| Crystal | Space group | Functional | Cohesive energy including spin-orbit coupling [eV atom⁻¹] |
|---|---|---|---|
| orthorhombic Ta<sub>2</sub>Cu<sub>3</sub>Li<sub>3</sub>S<sub>8</sub> | I222 | DFT-r2SCAN | 4.45 |
| F6IrKRb2 | C2/m, #12 | DFT-r2SCAN | 3.93 |
| RbTaH2Cl8 | P-1 | r²SCAN+rVV10 | 3.41 |
| triclinic PtC<sub>10</sub>N<sub>2</sub>H<sub>10</sub>Cl<sub>2</sub> | P-1 | r²SCAN+rVV10 | 4.85 |
| Na2Pt(BO3)2 | R-3 | DFT-r2SCAN | 5.28 |
| MgZn2WO6 | R3 | DFT-r2SCAN | 5.11 |
| C3H10Cl2N2Pt | Pbcm | r²SCAN+rVV10 | 3.93 |
| Rb3Pt2O6 | R-3 | DFT-r2SCAN | 3.85 |
| trigonal PtRb<sub>2</sub>F<sub>6</sub> | P-3m1 | DFT-r2SCAN | 3.73 |
| orthorhombic Hf<sub>3</sub>Sc<sub>5</sub> | Pmm2 | DFT-r2SCAN | 4.75 |
| triclinic C<sub>28</sub>H<sub>20</sub>Cl<sub>2</sub>F<sub>10</sub>P<sub>2</sub>Pt | P-1 | r²SCAN+rVV10 | 4.96 |
| orthorhombic KLiWO<sub>4</sub>·H<sub>2</sub>O | Pbca | DFT-r2SCAN | 4.89 |
| C20H20Cl2N4PtS4 | P-1 | r²SCAN+rVV10 | 4.82 |
| tetragonal ZnRhNiTa | I-4m2 | DFT-r2SCAN | 5.14 |
| orthorhombic W<sub>2</sub>Ti<sub>3</sub>O<sub>12</sub> | Pbcn | DFT-r2SCAN | 6.46 |
| rhombohedral IrYH<sub>6</sub> | R-3m | DFT-r2SCAN | 3.59 |